wurtzite-phase Al0.67Sc0.33N in which phosphorus occupies 2.08% of the anion positions (no applied stress, one quasirandom Al32Sc16PN47 supercell, single-domain homogeneous reversal by way of the h-BN-type structure) was studied in r2SCAN+rVV10, where its mean distance moved by the anions relative to the cations equals 1.032 angstrom and its mean effective charge of an anion over its switching displacement equals -3.02 e.